{"formula": "slab model of the tetragonal Hf0.5Zr0.5O2 (001) surface (P42/nmc, free-standing, 6 cation layers)", "case": "indexed on a 3.6 × 3.6 × 5.2 Å cell, Hf and Zr in alternate planes, with 4 H2O taken up on each face per 26 Å² cell", "xc": "LDA on r2SCAN+rVV10 geometries", "remark": "not checked against measurements; it may have no barrier to the lower form; only metastable", "energy relative to the bulk monoclinic (P21/c) phase and free H2O at 0 K [meV per cation]": -385.5}